First-principles data

* Lu2GeSiO7 (Cm), point defect V_O⁰ (site 3 of 5), supercell of 33 atoms: BEEF-vdW theoretical largest spacing between adjacent energy levels near the Fermi level 4.202 eV, theoretical energy separation between the highest filled and lowest empty states 4.202 eV
* Ca2LaFeO6 (R-3), Co substituting for Fe, 1 in 4: PBEsol (remark: not the ground state) theoretical largest spacing between adjacent energy levels near the Fermi level 0.379 eV, theoretical energy separation between the highest filled and lowest empty states 0.000 eV
* Cd5ZnSe5Te (P1), point defect Cl_Se (site 2 of 5), 1 in every 10 substituted: HSE06 theoretical largest spacing between adjacent energy levels near the Fermi level 1.334 eV, theoretical energy separation between the highest filled and lowest empty states 0.000 eV
* Cd2Hg2ZnS5 (F222), Al substituting for Hg, 1 in 6: r2SCAN+D3(BJ) theoretical largest spacing between adjacent energy levels near the Fermi level 1.046 eV, theoretical energy separation between the highest filled and lowest empty states 0.000 eV